Q: What does DFT-r2SCAN give for tetragonal BiLaSr (100) (I4/mmm, No. 139) (9.8 Å film) (remark: doubtful: it includes the strain energy of another functional's geometry)?
A: The surface formation energy is 0.65 J/m².

Q: What does PBE+D3 give for the (100) surface of SnSiO4 (P-421m) (8.9 Å film) (remark: doubtful: it includes the strain energy of another functional's geometry)?
A: The surface formation energy is 1.14 J/m².

Task: estimate the DFT-PBEsol result for rhombohedral Ti2CO (10-10) (R-3m, No. 166) (5.2 Å film).
Answer: surface formation energy 3.14 J/m²

Q: What does DFT-PBEsol give for zircon-type ZrSiO4 (110) (9.3 Å film) (remark: doubtful: it includes the strain energy of another functional's geometry)?
A: The surface formation energy is 1.41 J/m².

Q: What does DFT-PBE give for the (10-10) surface of 6H-ZnS (P63mc) (11.1 Å film)?
A: The surface formation energy is 0.73 J/m².

Q: What does MACE-MPA-0 (machine-learned potential) give for tetragonal Na2SeO (110) (P4/mmm, No. 123) (4.1 Å film)?
A: The surface formation energy is 0.36 J/m².

Q: What does DFT (LDA) give for the (110) surface of SnSSe (I41md) (10.6 Å film)?
A: The surface formation energy is 0.43 J/m².

Task: estimate the vdW-DF-cx result for trigonal MoCrCN (11-20) (P3m1, No. 156) (4.2 Å film) (remark: doubtful: it includes the strain energy of another functional's geometry).
Answer: surface formation energy 3.22 J/m²